Calculated properties

We ran PBEsol on trigonal ordered In0.5Al0.5As0.5Sb0.5 in P3m1 (+0.75% biaxial strain in the (10-10) plane) and found that its lowest Γ-point phonon frequency excluding acoustic modes (imaginary reported as negative) is 42.34 cm-1.
When Mo2SSe2Te in P3m1 (at 2 GPa) is calculated with PET-OMAD-S+D3(BJ) (machine-learned potential), the lowest Γ-point phonon frequency excluding acoustic modes (imaginary reported as negative) is 39.71 cm-1.
When hexagonal ordered In0.5Ga0.5Se in P63mc (-1% biaxial strain in the (0001) plane) is calculated with PBE+D3(BJ), the lowest Γ-point phonon frequency excluding acoustic modes (imaginary reported as negative) is 18.08 cm-1.
We ran MACE-MPA-0 (machine-learned potential) on hexagonal Co4MoTa in P-6m2 and found that its lowest Γ-point phonon frequency excluding acoustic modes (imaginary reported as negative) is 73.94 cm-1.
When NbMoS4 in P-6m2 (+2% biaxial strain in the (0001) plane) is calculated with PBE+D3(BJ), the lowest Γ-point phonon frequency excluding acoustic modes (imaginary reported as negative) is 27.48 cm-1.
We ran PET-MAD-S 1.6 (machine-learned potential) on hexagonal ordered Mg0.5Zn0.5 in P-6m2 (+1.5% biaxial strain in the (0001) plane, other dimensions held) and found that its lowest Γ-point phonon frequency excluding acoustic modes (imaginary reported as negative) is 137.3 cm-1.
When SiGe in P-3m1 (-1.2% biaxial strain in the (0001) plane) is calculated with PBEsol, the lowest Γ-point phonon frequency excluding acoustic modes (imaginary reported as negative) is 52.24 cm-1.
We ran PBEsol on rhombohedral AgLiCl2 in R-3m and found that its lowest Γ-point phonon frequency excluding acoustic modes (imaginary reported as negative) is 65.85 cm-1, its average high-frequency dielectric constant is 3.708, its directionally averaged long-wavelength refractive index is 1.926 and its signed birefringence (nε − nω) is 0.204.
We ran PBEsol on Ca2VN3 in C2/c (+0.75% biaxial strain in the (001) plane) and found that its lowest Γ-point phonon frequency excluding acoustic modes (imaginary reported as negative) is 78.55 cm-1, its average high-frequency dielectric constant is 7.047 and its directionally averaged long-wavelength refractive index is 2.655.
When Ba2ZnWO6 in Fm-3m (-2.4% uniaxial strain along [110]) is calculated with PBEsol, the lowest Γ-point phonon frequency excluding acoustic modes (imaginary reported as negative) is 86.48 cm-1, the average high-frequency dielectric constant is 5.003 and the directionally averaged long-wavelength refractive index is 2.237.
When orthorhombic Na5In3O4 in Pmm2 is calculated with SevenNet-l3i5 (machine-learned potential), the lowest Γ-point phonon frequency excluding acoustic modes (imaginary reported as negative) is -108.2 cm-1.
We ran LDA on cubic CdRbF3 in Pm-3m and found that its lowest Γ-point phonon frequency excluding acoustic modes (imaginary reported as negative) is 63.66 cm-1.
We ran PBE on hexagonal TaGaC2 in P63mc and found that its lowest Γ-point phonon frequency excluding acoustic modes (imaginary reported as negative) is 69.18 cm-1.
When MgZnO2 in P3m1 (+0.8% biaxial strain in the (0001) plane) is calculated with PET-OMat-S+D3(BJ) (machine-learned potential), the lowest Γ-point phonon frequency excluding acoustic modes (imaginary reported as negative) is 132.1 cm-1.
When orthorhombic tridymite (SiO2) in C2221 (+1.6% uniaxial strain along [100], other dimensions held) is calculated with SevenNet-l3i5+D3(BJ) (machine-learned potential), the lowest Γ-point phonon frequency excluding acoustic modes (imaginary reported as negative) is 49.47 cm-1.
We ran MACE-MPA-0 (machine-learned potential) on CuNdO2 in I41/amd and found that its lowest Γ-point phonon frequency excluding acoustic modes (imaginary reported as negative) is -115.1 cm-1.